DFT results

Compound  Space group  System  Method  Calculated energy gap [eV]
rhodochrosite (CMnO3)  R-3c  uniaxially strained by -1% along [0001]  mBJ  4.52